Simulation summary

Calculations on Co6Ga2Se6S3 (F222) with r2SCAN yield a largest atomic moment of 2.21 μB and a magnetisation of 0.00 T. Calculations on cubic LaCo4Mn3O12 (Im-3) with PBE yield a largest atomic moment of 3.12 μB, a magnetisation of 0.00 T and a lead of parallel spins over the best other order of -41 meV per magnetic atom.